Within transition-state theory on ωB97M-V//r2SCAN+rVV10, the etch step (*O)2(*S)SiF + HF(g) → (*O)(*S)SiF2 + *OH (HF breaking the Si-O back bond; S in place of one of the site's O neighbours) on hydroxylated α-cristobalite SiO₂(101) surface with a single-silanol density of 4.9 OH/nm² (lateral cell area of 1.63 nm²) (remark: r2SCAN+rVV10 missed its lab check on barriers) is found to have a log10 of the pseudo-first-order rate constant in s⁻¹ per free site, from the gas at 1 Torr and 25 °C of -14.7, a log10 of the pseudo-first-order rate constant in s⁻¹ per free site, from the gas at 1 Torr and 250 °C of -7.4, a log10 of the pseudo-first-order rate constant in s⁻¹ per free site, from the gas at 1 Torr and 600 °C of -3.4, a log10 of the unimolecular rate constant in s⁻¹ at 25 °C, adsorbed state to transition state of -14.5, a log10 of the unimolecular rate constant in s⁻¹ at 250 °C, adsorbed state to transition state of -2.9 and a log10 of the unimolecular rate constant in s⁻¹ at 600 °C, adsorbed state to transition state of 3.3.

An O atom (bonded to 1 In, 1 Ga and 2 Zn; 3.66 Å from the defect) at interstitial H (charge +1; as a hydroxyl; nearest metals Zn at 2.4 Å, Ga at 2.5 Å, In at 2.8 Å, In at 2.9 Å and Zn at 2.9 Å) in non-crystalline InGaZnO₄ was studied in r2SCAN (remark: not checked against measurements; a learned potential made the glass; includes a lasting rearrangement of the glass; without the cell's charged background, about 0.2 eV higher per unit of positive charge; with the core hole its sign may differ), where its initial-state oxygen 1s core-electron binding energy minus its mean value in the film without defects equals 0.75 eV and its defect-induced initial-state shift in the O 1s binding energy of the same atom equals 0.11 eV.